First-principles data

Br4 Rb2 S1 in I4/mmm, +3% shear strain between [100] and [001] / HSE06 (remark: doubtful: two programs disagree under PBEsol) / orientationally averaged effective hole mass (harmonic average) 6.978 mₑ